Computed values

CuAg$_6$Pd$_5$Sn$_4$ in Fmm2, orthorhombic
functional: BLYP
remark: doubtful: it includes the strain energy of another functional's geometry
energy of mixing from Cu3Ag3Sn2 and Ag3Pd3Sn2 in the Pmm2 structure: -11.77 meV/atom